First-principles data

* C2 Ga1 Sn1 Zr4 (P-6m2, No. 187): GGA-PBEsol DOS within ~0.4 eV of EF 0.323 states/eV per atom
* Cu3 Mg1 Ni2 (P6/mmm, No. 191), substitutional lithium impurity at the magnesium site (Li_Mg), 1 in 6: r²SCAN DOS within ~0.4 eV of EF 0.736 states/eV per atom
* (110)-oriented Pd1 Sr1 Te1 surface (I4₁md, No. 109), 4.7 Å film: HSE E_surf 0.51 J m-2
* In9 Mg2 Sn1 (P4/mmm, No. 123), substitutional copper impurity at the magnesium site (Cu_Mg), 1 in 4: HSE (remark: doubtful) energy of substitution 0.58 eV
* (101)-oriented Al1 Hf4 Ni1 surface (P4/mcc, No. 124), 4.1 Å film: r²SCAN average nearest-neighbor distance 2.603 Å, slab thickness between the outermost nuclei 2.510 Å, shortest interatomic distance d_min 2.386 Å
* Cd2 S2 Te1 Zn1 (P3m1, No. 156): Stillinger-Weber (force field) minimum optical phonon frequency ω_min at the Γ point (imaginary modes negative) 61.76 cm^-1
* (100)-oriented Cd1 Na2 Se4 Si1 surface (I-42m, No. 121), 11.2 Å film: DFT-LDA theoretical direct gap Eg,dir 1.861 eV
* InGa5S6 (P3m1), Zn substituting for In, 1 in 4: MGGAC theoretical width of the largest electronic gap close to EF 1.928 eV, theoretical occupied-unoccupied gap 0.000 eV